First-principles data

formula, space group, case, method, remark, result
Ti2V2C3, C2/m, -2.25% biaxial strain in the (001) plane, OFR2, -, computed band gap 0.00 eV
MgNi2O5, Cmcm, no spin, r²SCAN, -, volume 12.5 Å³ per atom
PtNi, P213, -, r²SCAN, doubtful: the cell is unstable against strain in DFT, bulk modulus 201 GPa
Te2SbAsCl2, Cm, on the lattice of Te2BiAsCl2, rVV10, -, bulk modulus 24 GPa